Q: What does r2SCAN give for rubidium aluminum molybdate [P-3m1]?
A: The volume is 16.7 Å³/atom.